Calculated properties

formula & space group & case & theory & remark & result & observed \\
\hline
Cd2SnSiO6 & R3 & - & HSE06@PBE & - & theoretical band-gap energy 2.25 eV & - \\
W4Se7Te & Cm & point defect V_{W}× (site 1 of 4), 24-atom cell & PBE+D3(BJ) & - & average outward movement of the atoms coordinating the defect site -0.013 angstrom; maximum atomic displacement in the host lattice 0.505 angstrom & - \\
SiGe3O8 & P3m1 & - & SevenNet-l3i5 (machine-learned potential) & doubtful: the cell and its end members may not have kept one structure & E_mix (ref. SiO2 and GeO2, both P63/mmc) 7.599 meV per atom & - \\
CdGeN2 & P3m1 & - & PW91 & - & DOS near EF (about ±0.2 eV) 0.123 states/eV per atom & - \\
YSc5N6 & P-3m1 & point defect Li_{i}×, 36-atom cell, from the pure elements & rev-vdW-DF2 & doubtful: it includes the strain energy of another functional's geometry & defect formation enthalpy ΔHf 2.12 eV & - \\
wurtzite InAs & P63mc & (10-10) surface, 7.5 Å film & RPBE & doubtful: it includes the strain energy of another functional's geometry & surface energy σ 0.29 J m⁻² & InAs (F-43m): surface energy 0.43 J/m² (single crystal, (110) face, indentation) \\
FeCoNi2(110) slab & Pmmm & 4.0 Å film & LDA & - & workfunction 5.11 eV & - \\
ZrTi2N3 & P-3m1 & point defect Mn_{Ti}, 1 in 8 & PBE & - & substitution energy E_sub 3.37 eV & - \\
HfSnGe2Si2N8 & P1 & - & PET-OMAD-S (machine-learned potential) & - & G_VRH 80.22 GPa; E_Hill 205.5 GPa; frequency of the highest optical mode at Γ in the computed cell 907.9 cm-1; E_mix (ref. SnGeSiN4 and HfGeSiN4, both Cc) 14.42 meV per atom; Hill-averaged Poisson ratio 0.281; speed of sound (longitudinal, polycrystalline) 6.509 km/s & - \\
SrLaCuO4 & I4mm & - & r2SCAN+D4 & - & DOS near EF (about ±0.4 eV) 0.239 states/eV per atom & - \\
Sc3In2N5 & Immm & Ti substituting for Sc (site 1 of 2), 1 in 9 & SevenNet-0 (machine-learned potential) & - & substitution energy E_sub 1.06 eV & - \\
CdZn3Se3Te & Cm & point defect Sb_{Zn} (site 1 of 3), 8.33% Sb & PBEsol & doubtful & net magnetic moment of the simulation cell (spin only) 0.407 μB; largest atomic spin magnetic moment 0.094 μB & - \\
HfZr2Ti2N5 & C2/m & - & r2SCAN+SOC & - & DOS near EF (about ±0.4 eV) 0.367 states/eV per atom & - \\
In2Ga3P5 & Imm2 & - & PBE & - & cell parameter a 4.014 angstrom; cell length b 20.16 angstrom; length of lattice vector c 5.674 angstrom; density ρ 4.293 g/cm^3; average nearest-neighbor distance 2.417 angstrom; shortest interatomic contact 2.379 angstrom & - \\
SnGeS2Se2 & Pm & - & PET-OMat-S+D3(BJ) (machine-learned potential) & - & E_form -0.32 eV/atom & - \\
TaNb5N10 & Cm & - & PBEsol & - & effective mass of electrons 0.37 m_e & - \\